Simulation summary

1. α-cristobalite SiO2(101) with 4.9 single silanols per nm², reaction Al-O-H* + ZrCl4 → Al-O-ZrCl3* + HCl (next cycle's ligand exchange; following O-H* + AlMe3 → O-AlMe2* + CH4 and then O-AlMe2* + H2O → O-AlMe(OH)* + CH4 and then O-AlMe(OH)* + H2O → O-Al(OH)2* + CH4; the grafted Al is bonded to one O and one OH of the surface), 1.63 nm² cell: transition-state theory on rev-vdW-DF2//r2SCAN+rVV10 (remark: r2SCAN+rVV10 missed its lab check on barriers; the products lie above the transition state; the starting surface has a lower form) log10 of the rate constant of crossing the barrier in s⁻¹ (from the adsorbed state, 100 °C) 1.2, log10 of the rate constant of crossing the barrier in s⁻¹ (from the adsorbed state, 200 °C) 3.7, log10 of the rate constant of crossing the barrier in s⁻¹ (from the adsorbed state, 300 °C) 5.3, log10 of the rate constant of crossing the barrier in s⁻¹ (from the adsorbed state, 400 °C) 6.4
2. (0001) surface of β-Si<sub>3</sub>N<sub>4</sub> terminated by NH<sub>2</sub> (6.0 nm⁻²) and NH (6.0 nm⁻²), etch step (*N)2(*NH)ZrF + HF(g) + H2O(g) → (*N)2ZrF2···*NH2 + H2O(g) (HF adding across the Zr-N back bond (to *NH), with H2O as the proton's relay; Zr in place of the reacting Si atom; the site also has a dative bond to *NH), simulation cell of 1.50 nm²: transition-state theory on RPBE//r2SCAN+rVV10 (remark: r2SCAN+rVV10 missed its lab check on barriers; a proton is already shared or passed in the adsorbed state) log10 of the rate constant of crossing the barrier in s⁻¹ (from the adsorbed state, 25 °C) -2.7, log10 of the rate constant of crossing the barrier in s⁻¹ (from the adsorbed state, 250 °C) 3.7, log10 of the rate constant of crossing the barrier in s⁻¹ (from the adsorbed state, 600 °C) 7.0